## La3Pt4Zn4 (space group Immm)
r²SCAN results
11 component of the elastic stiffness tensor in Voigt notation: 150 GPa
12 component of the elastic stiffness tensor in Voigt notation: 101 GPa
13 component of the elastic stiffness tensor in Voigt notation: 73.3 GPa
22 component of the elastic stiffness tensor in Voigt notation: 123 GPa
23 component of the elastic stiffness tensor in Voigt notation: 71.3 GPa
33 component of the elastic stiffness tensor in Voigt notation: 158 GPa

## TiNbO4 (space group C2/m)
r2SCAN+U results
44 component of the elastic stiffness tensor in Voigt notation: 30.3 GPa
55 component of the elastic stiffness tensor in Voigt notation: 47.5 GPa
66 component of the elastic stiffness tensor in Voigt notation: 37.7 GPa
15 component of the elastic stiffness tensor in Voigt notation: -2.3 GPa
25 component of the elastic stiffness tensor in Voigt notation: -3.2 GPa
35 component of the elastic stiffness tensor in Voigt notation: 8.9 GPa

## La2PdSi3 (space group Fmmm, no. 69)
r²SCAN results
11 component of the elastic stiffness tensor in Voigt notation: 203 GPa
12 component of the elastic stiffness tensor in Voigt notation: 52.1 GPa
13 component of the elastic stiffness tensor in Voigt notation: 63.7 GPa
22 component of the elastic stiffness tensor in Voigt notation: 141 GPa
23 component of the elastic stiffness tensor in Voigt notation: 49.8 GPa
33 component of the elastic stiffness tensor in Voigt notation: 203 GPa

## GaNi2S2Se (space group P1, no. 1)
r²SCAN results
24 component of the elastic stiffness tensor in Voigt notation: 7.3 GPa
25 component of the elastic stiffness tensor in Voigt notation: -13.4 GPa
26 component of the elastic stiffness tensor in Voigt notation: -4.8 GPa
34 component of the elastic stiffness tensor in Voigt notation: -9.9 GPa
35 component of the elastic stiffness tensor in Voigt notation: 7.3 GPa
36 component of the elastic stiffness tensor in Voigt notation: 6.3 GPa

## C2H8N2O7V2Zn2 (space group P21)
r2SCAN+U+rVV10 results
44 component of the elastic stiffness tensor in Voigt notation: 23.5 GPa
55 component of the elastic stiffness tensor in Voigt notation: 20.3 GPa
66 component of the elastic stiffness tensor in Voigt notation: 28.3 GPa
15 component of the elastic stiffness tensor in Voigt notation: 6.5 GPa
25 component of the elastic stiffness tensor in Voigt notation: 7.2 GPa
35 component of the elastic stiffness tensor in Voigt notation: 11.7 GPa

## SrLaCuSe2S (space group Cmcm)
r2SCAN+rVV10 results
44 component of the elastic stiffness tensor in Voigt notation: 13.9 GPa
55 component of the elastic stiffness tensor in Voigt notation: 33.8 GPa
66 component of the elastic stiffness tensor in Voigt notation: 39.8 GPa

## Al6Fe6Sc (space group Immm, no. 71)
r²SCAN results
11 component of the elastic stiffness tensor in Voigt notation: 303 GPa
12 component of the elastic stiffness tensor in Voigt notation: 27.2 GPa
13 component of the elastic stiffness tensor in Voigt notation: 75.1 GPa
22 component of the elastic stiffness tensor in Voigt notation: 303 GPa
23 component of the elastic stiffness tensor in Voigt notation: 20.5 GPa
33 component of the elastic stiffness tensor in Voigt notation: 305 GPa

## Ca2GaPt2Sn3 (space group Cm, no. 8)
r²SCAN results
44 component of the elastic stiffness tensor in Voigt notation: 63.6 GPa
55 component of the elastic stiffness tensor in Voigt notation: 32.5 GPa
66 component of the elastic stiffness tensor in Voigt notation: 33.4 GPa
15 component of the elastic stiffness tensor in Voigt notation: -3.6 GPa
25 component of the elastic stiffness tensor in Voigt notation: 0.4 GPa
35 component of the elastic stiffness tensor in Voigt notation: -1.3 GPa